First-principles data

Task: estimate the PBEsol result for the (11-20) surface of Pt2CuZn (R-3m) (4.1 Å film).
Answer: theoretical E_g 0.00 eV